[r²SCAN+rVV10] butanal adsorbed on amorphous SiO2 with 4.1 OH per nm², coverage 0.69 per nm², reacted: its O on 1 Si, 1 of its C on 1 O, inserted into a surface bond, and in the surface 1 Si-O bond opened (remark: this method missed its lab check; one small patch, and a learned potential made the glass; the surface is metastable, as it has a lower form; other products may be lower): reactive adsorption energy from the gas (negative if exothermic) = -1.57 eV
[HSE06 hybrid DFT] cubic diamond (carbon), hydrogen–carbon complex (H_i–C_i), charge-state-specific ground-state geometry: defect relaxation volume in charge state +1 at EF = E_VBM = 12.4 Å^3, relaxation volume ΔV_rel of the +1 charge state, Fermi energy at the conduction band edge = 13.2 Å^3, min. slope of formation energy vs. (001) biaxial tensile strain across orientational variants of the defect, q = +1, EF = VBM = -787 meV/%, max. slope of formation energy vs. (001) biaxial tensile strain across orientational variants of the defect, q = +1, EF = VBM = -341 meV/%, rate of change of the formation energy with uniaxial-stress tensile strain along [110], q = +1, Fermi energy at the valence band edge, lowest value over orientations = -414 meV/%, upper limit over orientations of the formation energy vs. tensile strain slope, uniaxial stress along [110], charge +1, Fermi energy at the valence band edge = -143 meV/%
[RPBE ΔSCF on r²SCAN+rVV10 geometries] pristine (010) facet of Pnma NiSi (smallest lattice constant b), surface Ni atom (bonded to 4 Si, and to N of the adsorbate; level with the adsorbate-free surface's top heavy atom) beside reacted NF3 (split into N (on Ni and Si) and 3 × F (on Si)), surface coverage 0.89 nm⁻² (remark: its lab check passed, but had no case like this; the thin slab distorts; the surface is metastable, as it has a lower form; its calibration, in a metal, may not carry over; other products may be lower): BE(Ni 2p3/2) relative to the Fermi edge with single-line experimental calibration = 852.70 eV
[ωB97M-V//ωB97X-D3(BJ)] gaseous GaCl(NEtMe)⁺, cation of: chloro(ethylmethylamido)gallium (remark: the ion is at best metastable): spin multiplicity of the lowest electronic state = 1